- Co in place of one Ta atom 2.2 Å below the Ta(110) surface: rev-vdW-DF2 (remark: its moment differs between functionals, so its structure may too) change in the slab's magnetic moment 0.2 μB